Computed values

formula & case & method & remark & ΔE‡ relative to the separated reactants [eV] & E_TS − E_IS, with the adsorbed state as initial state (IS) [eV] \\
\hline
a-SiO₂ slab with 4.1 surface OH per nm² & reaction [C2H2N3]* + Ru(tmm)(CO)3 → [C2H2N3]Ru(tmm)(CO)2* + CO (Ru(tmm)(CO)3 = tricarbonyl(trimethylenemethane)ruthenium) at a full inhibitor layer of 1,2,4-triazole (bound by triazole + OH* → C2H2N3* + H2O; 3.4 per nm²), lateral cell area: 1.45 nm² & rev-vdW-DF2//r2SCAN+rVV10 & not checked against measurements; an unconfirmed saddle; one patch of a glass that a learned potential made; the slab has a lower form & 1.27 & 1.78 \\